| Formula | Space group | System | Method | Remark | Reciprocal of the direction-averaged inverse hole effective mass [m₀] |
|---|---|---|---|---|---|
| TlRbLi2TeSe | Pm | SL with (m, n) = (2, 2) | r²SCAN | doubtful | 0.573 |